{"formula": "gas-phase reaction NH3 + cyclo[OSiH2OSiH2] → NH2SiH2OSiH2OH", "case": "second reactant: a molecular model of a siloxane ring of two Si; surface modeled: silica", "xc": "ωB97X-D3(BJ)", "internuclear distance R(H-N) of the ruptured bond in the reaction product [Å]": 2.21, "Mayer bond index for the cleaved H-N bond in the product": 0.05, "r_H–O (new bond, product geometry) [Å]": 0.97, "Mayer bond order of the new H-O bond in the product": 0.92, "r_Si–N (new bond, product geometry) [Å]": 1.74, "Mayer bond order of the new Si-N bond in the product": 1.10}
{"formula": "product complex of the gas-phase protolysis Ti(N(CH3)2)4 + HCl → Ti(N(CH3)2)3Cl + HN(CH3)2", "case": "2S+1 = 1", "xc": "ωB97X-D3(BJ)", "r(H–N) for the bond made in the reaction [Å]": 1.01, "H-N MBO (bond formed on reaction)": 0.94}